Relaxed structures from a DFT study of Hf on Ge's site at the 90° Shockley partial in Ge (Fd-3m)

They can include metastable forms and reference structures, such as a clean host or a free molecule. Learned potentials proposed many of the starting structures, and made any amorphous part.

The defect in the dipole's cell (Ge575Hf, charge -2), relaxed in r2SCAN:
576
Lattice="19.6782 -19.7375 0.0104 21.9969 19.7375 -0.0297 0 0 16.0607" pbc="T T T"
Ge 20.505 -16.857 0.036
Ge 22.785 -16.021 0.025
Ge 15.725 -13.57 0.033
Ge 22.69 -13.566 0.018
Ge 18.045 -12.741 0.031
Ge 24.967 -12.703 0.009
Ge 11.009 -10.298 0.026
Ge 18.017 -10.272 0.019
Ge 24.934 -10.265 0.002
Ge 13.343 -9.451 0.006
Ge 20.339 -9.451 0.014
Ge 20.371 -6.988 0.008
Ge 29.541 -6.251 -0.008
Ge 15.727 -6.155 0.006
Ge 22.695 -6.163 0
Ge 8.611 -6.143 0.01
Ge 29.523 -3.829 -0.011
Ge 36.305 -3.773 0.029
Ge 8.524 -3.666 -0.002
Ge 15.831 -3.685 0.002
Ge 22.805 -3.7 -0.003
Ge 3.823 -2.879 0.027
Ge 18.203 -2.876 -0.001
Ge 38.25 -0.457 0.036
Ge 18.526 -0.424 0.001
Ge 35.493 2.815 0.036
Ge 7.674 2.917 -0.003
Ge 21.158 2.872 -0.013
Ge 14.36 3.019 0.008
Ge 30.635 3.59 0.024
Ge 23.505 3.7 -0.015
Ge 37.807 3.697 0.024
Ge 16.663 3.766 -0.008
Ge 30.653 6.088 0.016
Ge 16.722 6.202 -0.005
Ge 23.615 6.161 -0.014
Ge 33.002 6.933 0.014
Ge 19.027 7.007 -0.012
Ge 25.957 6.971 -0.009
Ge 25.984 9.441 -0.009
Ge 19.045 9.456 -0.004
Ge 14.453 10.258 0.017
Ge 21.349 10.282 -0.011
Ge 28.316 10.261 0.006
Ge 14.42 12.691 0.038
Ge 21.312 12.738 -0.005
Ge 28.289 12.739 -0.007
Ge 16.702 13.523 -0.001
Ge 23.617 13.563 -0.009
Ge 23.516 16.023 -0.001
Ge 18.884 16.824 0.014
Ge 3.497 -0.415 0.096
Ge 1.133 0.415 0.059
Ge 35.901 0.354 0.074
Ge 7.95 0.451 0.074
Ge 13.926 0.641 0.266
Hf 33.086 -0.795 0.483
Ge 11.606 0.649 1.299
Ge 11.043 3.001 1.836
Ge 12.193 -6.08 1.949
Ge 12.231 -3.577 1.87
Ge 28.942 -0.471 1.919
Ge 24.355 0.403 1.918
Ge 8.72 7.074 1.933
Ge 17.045 -16.848 2.049
Ge 19.34 -16.014 2.044
Ge 19.234 -13.556 2.034
Ge 26.127 -13.523 2.001
Ge 14.508 -12.788 2.042
Ge 21.536 -12.732 2.024
Ge 14.504 -10.294 2.021
Ge 21.5 -10.274 2.017
Ge 28.38 -10.24 1.974
Ge 16.84 -9.458 2.03
Ge 30.697 -9.48 1.992
Ge 9.838 -9.436 2.033
Ge 23.802 -9.441 2.013
Ge 30.686 -7.057 1.993
Ge 16.874 -6.979 2.024
Ge 23.829 -6.989 2.007
Ge 9.842 -6.928 2.014
Ge 19.219 -6.166 2.018
Ge 26.139 -6.174 1.992
Ge 5.028 -3.688 2.038
Ge 19.328 -3.699 2.015
Ge 26.237 -3.72 1.989
Ge 21.676 -2.872 2.001
Ge 28.549 -2.915 2.016
Ge 35.208 -2.917 2.045
Ge 7.349 -2.827 2.045
Ge 14.673 -2.813 1.989
Ge 21.978 -0.418 1.976
Ge 17.493 0.427 2.03
Ge 39.365 0.424 2.025
Ge 4.268 2.888 2.025
Ge 17.723 2.883 2.003
Ge 24.67 2.857 1.974
Ge 34.172 3.518 2.04
Ge 27.067 3.634 1.968
Ge 20.044 3.707 1.998
Ge 6.512 3.772 1.984
Ge 13.273 3.899 1.989
Ge 34.173 6.045 2.019
Ge 27.136 6.118 1.984
Ge 20.149 6.164 1.995
Ge 13.299 6.304 2.001
Ge 29.494 6.921 2.036
Ge 15.608 7.037 2.004
Ge 22.469 6.994 1.993
Ge 29.508 9.426 2.011
Ge 15.608 9.465 2.016
Ge 22.5 9.456 1.998
Ge 17.9 10.284 2.003
Ge 24.821 10.279 1.997
Ge 17.86 12.728 2.009
Ge 24.794 12.747 2.001
Ge 20.149 13.556 2.007
Ge 27.114 13.581 2.002
Ge 20.049 16.007 2.018
Ge 22.327 16.849 2.008
Ge 22.015 19.311 2.02
Ge 32.958 -6.192 2.053
Ge 32.901 -3.73 2.074
Ge 15.181 -0.385 2.076
Ge 4.672 0.438 2.101
Ge 31.751 2.664 2.051
Ge 7.085 -0.355 2.2
Ge 34.889 -0.449 2.28
Ge 31.334 0.174 2.301
Ge 11.746 -0.358 3.603
Ge 11.125 -2.762 3.909
Ge 27.723 0.352 3.878
Ge 9.889 3.856 3.858
Ge 9.874 6.279 3.916
Ge 22.793 -16.01 4.044
Ge 15.748 -13.555 4.044
Ge 22.691 -13.558 4.032
Ge 18.063 -12.732 4.042
Ge 24.978 -12.726 4.02
Ge 11.007 -10.307 4.033
Ge 18.028 -10.269 4.032
Ge 24.939 -10.283 4.014
Ge 20.347 -9.451 4.026
Ge 27.231 -9.464 3.991
Ge 13.333 -9.429 4.021
Ge 20.377 -6.991 4.019
Ge 27.233 -7.038 3.999
Ge 13.349 -6.924 3.988
Ge 29.542 -6.302 4.001
Ge 22.695 -6.161 4.013
Ge 8.677 -6.056 4.032
Ge 15.71 -6.129 4.03
Ge 29.574 -3.899 4.004
Ge 22.803 -3.705 4.003
Ge 15.787 -3.648 4.031
Ge 8.667 -3.535 4.022
Ge 3.795 -2.881 4.037
Ge 18.181 -2.863 4.025
Ge 25.126 -2.884 3.992
Ge 3.472 -0.418 4.047
Ge 25.391 -0.431 3.951
Ge 1.143 0.426 4.04
Ge 20.876 0.416 4.017
Ge 28.188 2.786 4.001
Ge 14.299 2.91 3.97
Ge 21.171 2.87 3.998
Ge 35.536 2.877 4.041
Ge 7.624 3.016 4.017
Ge 16.609 3.716 4.006
Ge 23.521 3.696 3.983
Ge 37.847 3.723 4.027
Ge 16.702 6.169 4.006
Ge 23.625 6.162 3.991
Ge 33 6.921 4.024
Ge 19.01 6.988 4.001
Ge 25.97 6.974 3.987
Ge 12.161 7.075 4.005
Ge 19.036 9.44 4.004
Ge 12.151 9.495 4.01
Ge 26.003 9.455 3.995
Ge 14.455 10.277 4.016
Ge 21.339 10.272 4.007
Ge 28.338 10.294 4.009
Ge 14.431 12.711 4.034
Ge 21.305 12.728 4.012
Ge 28.335 12.79 4.002
Ge 16.716 13.533 4.025
Ge 23.606 13.556 4.008
Ge 23.5 16.015 4.014
Ge 18.9 16.842 4.032
Ge 20.514 -16.848 4.052
Ge 36.319 -3.762 4.059
Ge 18.504 -0.411 4.073
Ge 38.362 -0.428 4.073
Ge 14.038 0.451 4.053
Ge 36.066 0.455 4.145
Ge 30.638 3.52 4.092
Ge 30.659 6.042 4.055
Ge 31.795 -2.977 4.167
Ge 8.05 0.627 4.304
Ge 31.256 -0.62 4.696
Ge 10.362 0.639 5.338
Ge 28.939 -0.635 5.734
Ge 10.924 2.981 5.864
Ge 26.123 -13.51 6.041
Ge 21.536 -12.735 6.045
Ge 14.527 -10.259 6.027
Ge 21.496 -10.278 6.036
Ge 28.384 -10.257 5.994
Ge 23.798 -9.452 6.022
Ge 30.684 -9.457 6.027
Ge 9.836 -9.445 6.04
Ge 16.859 -9.442 6.037
Ge 16.888 -6.973 6.027
Ge 23.817 -7.004 6.02
Ge 30.68 -7.036 6.031
Ge 9.841 -6.938 6.033
Ge 19.229 -6.163 6.026
Ge 26.123 -6.199 6.007
Ge 12.189 -6.088 6.012
Ge 26.188 -3.762 6.004
Ge 5.011 -3.705 6.032
Ge 19.341 -3.703 6.019
Ge 12.216 -3.586 5.98
Ge 28.492 -3.012 5.985
Ge 21.688 -2.872 6.013
Ge 7.314 -2.822 6.021
Ge 21.995 -0.421 6.011
Ge 24.333 0.418 5.977
Ge 4.271 2.899 6.041
Ge 17.708 2.871 6.012
Ge 24.646 2.871 5.996
Ge 13.235 3.743 5.988
Ge 20.039 3.698 6.002
Ge 27.022 3.674 5.985
Ge 6.521 3.793 6.046
Ge 27.118 6.145 6
Ge 34.233 6.15 6.035
Ge 13.269 6.189 5.994
Ge 20.146 6.16 6.005
Ge 29.474 6.946 6.028
Ge 8.732 7.048 5.952
Ge 15.572 7.002 6.009
Ge 22.47 6.983 6.001
Ge 15.587 9.446 6.02
Ge 22.5 9.445 6.008
Ge 29.5 9.44 6.015
Ge 17.893 10.253 6.014
Ge 24.821 10.265 6.005
Ge 17.868 12.696 6.019
Ge 24.789 12.733 6.009
Ge 20.151 13.552 6.023
Ge 27.104 13.567 6.007
Ge 20.057 16.008 6.035
Ge 22.339 16.851 6.03
Ge 17.041 -16.849 6.076
Ge 19.339 -16.016 6.066
Ge 19.233 -13.557 6.055
Ge 14.557 -12.736 6.051
Ge 32.978 -6.256 6.07
Ge 32.952 -3.834 6.122
Ge 35.176 -2.916 6.055
Ge 14.628 -2.815 6.064
Ge 6.801 -0.384 6.133
Ge 34.942 -0.448 6.079
Ge 4.495 0.431 6.086
Ge 17.323 0.428 6.082
Ge 39.455 0.435 6.068
Ge 32.006 2.792 6.114
Ge 34.324 3.677 6.067
Ge 22.103 19.324 6.056
Ge 14.897 -0.347 6.191
Ge 32.642 0.384 6.425
Ge 10.222 -0.389 7.614
Ge 27.924 0.346 7.815
Ge 10.846 -2.8 7.915
Ge 25.509 -0.431 7.934
Ge 9.89 3.84 7.906
Ge 24.976 -12.691 8.042
Ge 24.947 -10.249 8.033
Ge 13.342 -9.449 8.036
Ge 20.342 -9.448 8.044
Ge 27.248 -9.432 8.003
Ge 13.373 -6.961 8.005
Ge 20.371 -6.985 8.038
Ge 27.266 -6.993 8.015
Ge 15.726 -6.154 8.036
Ge 22.695 -6.161 8.03
Ge 29.572 -6.191 8.033
Ge 8.61 -6.142 8.039
Ge 36.324 -3.795 8.034
Ge 8.523 -3.665 8.029
Ge 15.83 -3.684 8.031
Ge 22.803 -3.7 8.025
Ge 29.605 -3.746 8.036
Ge 18.202 -2.875 8.027
Ge 25.134 -2.876 8.009
Ge 18.527 -0.424 8.026
Ge 20.861 0.42 7.999
Ge 28.209 2.812 7.961
Ge 7.672 2.917 8.028
Ge 21.156 2.872 8.012
Ge 14.36 3.017 8.035
Ge 30.622 3.587 8.039
Ge 23.503 3.7 8.005
Ge 16.663 3.764 8.016
Ge 30.649 6.089 8.029
Ge 16.723 6.2 8.014
Ge 23.613 6.161 8.012
Ge 9.865 6.261 7.959
Ge 32.997 6.94 8.036
Ge 12.165 7.035 7.997
Ge 19.028 7.005 8.016
Ge 25.955 6.97 8.012
Ge 25.983 9.441 8.016
Ge 12.158 9.455 8.003
Ge 19.047 9.454 8.023
Ge 14.458 10.253 8.037
Ge 21.351 10.278 8.019
Ge 28.314 10.264 8.023
Ge 21.316 12.735 8.028
Ge 28.287 12.742 8.017
Ge 16.719 13.508 8.021
Ge 23.62 13.561 8.024
Ge 23.518 16.021 8.035
Ge 18.894 16.837 8.04
Ge 20.515 -16.852 8.077
Ge 22.794 -16.014 8.061
Ge 15.736 -13.562 8.066
Ge 22.698 -13.557 8.051
Ge 18.054 -12.733 8.063
Ge 11.006 -10.293 8.053
Ge 18.02 -10.266 8.051
Ge 3.824 -2.879 8.062
Ge 3.515 -0.414 8.149
Ge 38.347 -0.433 8.055
Ge 1.162 0.421 8.131
Ge 36.04 0.383 8.064
Ge 7.946 0.451 8.107
Ge 35.529 2.825 8.078
Ge 37.831 3.71 8.064
Ge 14.431 12.685 8.066
Ge 31.915 -2.982 8.166
Ge 13.927 0.639 8.295
Ge 32.485 -0.642 8.699
Ge 11.606 0.647 9.327
Ge 12.233 -3.575 9.901
Ge 34.755 -0.634 9.86
Ge 28.772 -0.453 9.946
Ge 24.331 0.408 9.946
Ge 11.044 2.998 9.864
Ge 26.125 -13.528 10.033
Ge 21.498 -10.277 10.047
Ge 28.374 -10.252 10.005
Ge 30.688 -9.501 10.019
Ge 23.801 -9.441 10.043
Ge 30.677 -7.084 10.022
Ge 23.826 -6.99 10.036
Ge 9.842 -6.925 10.043
Ge 19.215 -6.166 10.048
Ge 26.135 -6.172 10.023
Ge 12.193 -6.078 9.98
Ge 19.322 -3.699 10.044
Ge 26.227 -3.72 10.02
Ge 21.668 -2.872 10.028
Ge 14.675 -2.811 10.02
Ge 21.963 -0.418 10.004
Ge 17.723 2.885 10.031
Ge 24.655 2.861 10.002
Ge 27.046 3.647 9.994
Ge 20.046 3.707 10.027
Ge 6.513 3.768 10.017
Ge 13.274 3.894 10.017
Ge 27.127 6.129 10.01
Ge 34.16 6.055 10.04
Ge 20.149 6.164 10.025
Ge 13.301 6.298 10.028
Ge 29.481 6.945 10.043
Ge 15.613 7.024 10.025
Ge 22.47 6.992 10.023
Ge 8.716 7.065 9.963
Ge 15.616 9.446 10.033
Ge 29.502 9.441 10.028
Ge 22.5 9.454 10.029
Ge 17.904 10.278 10.032
Ge 24.822 10.276 10.027
Ge 17.865 12.72 10.039
Ge 24.795 12.743 10.033
Ge 20.15 13.555 10.037
Ge 27.115 13.577 10.033
Ge 20.043 16.007 10.048
Ge 22.323 16.846 10.043
Ge 17.044 -16.86 10.091
Ge 19.338 -16.018 10.081
Ge 19.231 -13.56 10.067
Ge 14.502 -12.79 10.07
Ge 21.534 -12.734 10.057
Ge 14.5 -10.294 10.051
Ge 16.837 -9.459 10.06
Ge 9.836 -9.431 10.06
Ge 16.872 -6.979 10.054
Ge 32.965 -6.293 10.11
Ge 5.029 -3.692 10.071
Ge 35.21 -3.025 10.06
Ge 28.537 -2.914 10.05
Ge 7.35 -2.829 10.078
Ge 15.185 -0.383 10.105
Ge 4.679 0.436 10.149
Ge 17.498 0.428 10.058
Ge 39.345 0.41 10.099
Ge 31.699 2.767 10.111
Ge 4.269 2.886 10.061
Ge 34.163 3.531 10.062
Ge 22.004 19.307 10.081
Ge 32.948 -3.871 10.168
Ge 7.089 -0.357 10.238
Ge 31.055 0.365 10.375
Ge 11.75 -0.358 11.632
Ge 11.127 -2.762 11.94
Ge 27.647 0.379 11.938
Ge 9.89 3.849 11.888
Ge 9.872 6.27 11.944
Ge 24.934 -10.288 12.044
Ge 27.226 -9.47 12.02
Ge 20.368 -7 12.048
Ge 27.226 -7.042 12.027
Ge 13.349 -6.922 12.018
Ge 29.537 -6.312 12.023
Ge 22.686 -6.168 12.041
Ge 29.568 -3.905 12.03
Ge 22.787 -3.71 12.031
Ge 25.105 -2.886 12.017
Ge 25.337 -0.428 11.993
Ge 35.689 0.336 12.002
Ge 28.149 2.814 12.036
Ge 14.301 2.911 12.001
Ge 21.169 2.87 12.03
Ge 7.626 3.011 12.049
Ge 16.612 3.716 12.037
Ge 23.518 3.695 12.019
Ge 16.703 6.168 12.038
Ge 23.624 6.162 12.025
Ge 19.012 6.989 12.034
Ge 25.969 6.975 12.023
Ge 12.16 7.062 12.033
Ge 19.035 9.441 12.039
Ge 12.15 9.477 12.036
Ge 26.002 9.454 12.028
Ge 14.469 10.215 12.046
Ge 21.339 10.271 12.039
Ge 28.339 10.292 12.04
Ge 21.303 12.728 12.044
Ge 28.336 12.786 12.033
Ge 23.606 13.553 12.04
Ge 23.497 16.011 12.046
Ge 20.509 -16.854 12.088
Ge 22.789 -16.014 12.077
Ge 15.719 -13.59 12.072
Ge 22.687 -13.563 12.064
Ge 18.04 -12.755 12.071
Ge 24.974 -12.731 12.05
Ge 11.005 -10.299 12.062
Ge 18.015 -10.286 12.061
Ge 20.336 -9.463 12.055
Ge 13.332 -9.425 12.051
Ge 8.678 -6.059 12.064
Ge 15.71 -6.127 12.061
Ge 36.315 -3.781 12.094
Ge 15.787 -3.646 12.063
Ge 8.669 -3.538 12.053
Ge 3.793 -2.887 12.07
Ge 18.182 -2.861 12.057
Ge 3.463 -0.424 12.09
Ge 18.505 -0.408 12.107
Ge 38.129 -0.449 12.051
Ge 1.127 0.419 12.091
Ge 20.878 0.416 12.055
Ge 14.041 0.451 12.084
Ge 35.469 2.821 12.055
Ge 30.569 3.633 12.112
Ge 37.798 3.675 12.053
Ge 30.631 6.116 12.076
Ge 32.994 6.932 12.052
Ge 14.453 12.626 12.065
Ge 16.711 13.513 12.058
Ge 18.882 16.842 12.058
Ge 31.804 -3.016 12.19
Ge 8.059 0.624 12.337
Ge 31.204 -0.652 12.639
Ge 10.368 0.638 13.37
Ge 28.906 -0.661 13.735
Ge 10.927 2.98 13.896
Ge 28.374 -10.273 14.021
Ge 23.804 -7.015 14.048
Ge 26.107 -6.212 14.033
Ge 12.19 -6.088 14.044
Ge 26.157 -3.776 14.025
Ge 12.218 -3.586 14.011
Ge 28.456 -3.039 14
Ge 21.686 -2.874 14.048
Ge 24.33 0.418 14.036
Ge 17.709 2.874 14.047
Ge 24.641 2.871 14.036
Ge 13.237 3.743 14.02
Ge 20.04 3.698 14.037
Ge 27.013 3.679 14.039
Ge 27.116 6.149 14.041
Ge 13.27 6.188 14.027
Ge 20.146 6.16 14.039
Ge 8.728 7.036 13.98
Ge 15.576 6.992 14.049
Ge 22.47 6.982 14.036
Ge 22.499 9.446 14.041
Ge 24.822 10.264 14.039
Ge 24.789 12.731 14.041
Ge 27.106 13.562 14.04
Ge 17.006 -16.867 14.099
Ge 19.312 -16.034 14.092
Ge 19.216 -13.573 14.083
Ge 26.119 -13.518 14.07
Ge 14.547 -12.74 14.078
Ge 21.522 -12.747 14.073
Ge 14.524 -10.262 14.056
Ge 21.485 -10.29 14.065
Ge 23.787 -9.463 14.052
Ge 30.674 -9.483 14.051
Ge 9.837 -9.445 14.075
Ge 16.856 -9.446 14.067
Ge 30.665 -7.069 14.05
Ge 16.886 -6.976 14.057
Ge 9.843 -6.939 14.066
Ge 32.975 -6.339 14.068
Ge 19.228 -6.166 14.057
Ge 32.928 -3.94 14.137
Ge 5.013 -3.71 14.062
Ge 19.34 -3.704 14.051
Ge 35.134 -2.96 14.095
Ge 7.315 -2.825 14.051
Ge 14.63 -2.813 14.096
Ge 34.722 -0.493 14.128
Ge 21.993 -0.423 14.055
Ge 4.503 0.428 14.113
Ge 17.324 0.43 14.117
Ge 39.293 0.402 14.058
Ge 4.27 2.894 14.07
Ge 31.937 2.903 14.073
Ge 34.292 3.675 14.08
Ge 6.519 3.787 14.075
Ge 34.224 6.149 14.063
Ge 29.469 6.961 14.078
Ge 15.59 9.432 14.067
Ge 29.498 9.449 14.056
Ge 17.89 10.255 14.05
Ge 17.859 12.7 14.059
Ge 20.141 13.556 14.053
Ge 20.047 16.013 14.061
Ge 22.328 16.851 14.057
Ge 22.003 19.315 14.065
Ge 6.806 -0.387 14.163
Ge 14.897 -0.345 14.223
Ge 32.296 0.502 14.442
Ge 10.226 -0.389 15.646
Ge 10.847 -2.8 15.945
Ge 27.991 0.325 15.87
Ge 9.891 3.841 15.937
Ge 27.232 -9.456 16.03
Ge 13.374 -6.963 16.036
Ge 27.238 -7.025 16.04
Ge 31.761 -2.982 16.036
Ge 25.138 -2.876 16.042
Ge 25.549 -0.434 15.975
Ge 20.861 0.42 16.04
Ge 28.229 2.801 15.995
Ge 9.865 6.263 15.99
Ge 12.164 7.037 16.029
Ge 12.155 9.458 16.035
